ZnMnF6 (R-3): theory against experiment

Net moment
- calculated, HSE06: 0.375 μB/atom
- calculated, PBE: 0.375 μB/atom
- calculated, r2SCAN+rVV10: 0.375 μB/atom
- calculated, r2SCAN+U: 0.375 μB/atom
- calculated, PBEsol+U+SOC: 0.368 μB/atom
- calculated, WC: 0.375 μB/atom
- calculated, MVS: 0.375 μB/atom
- calculated, r2SCAN: 0.375 μB/atom
- calculated, PBEsol: 0.375 μB/atom
- experiment: 0.359 μB (saturation moment per atom, LiSbF6 type, 4.2 K, magnetization vs 1/H)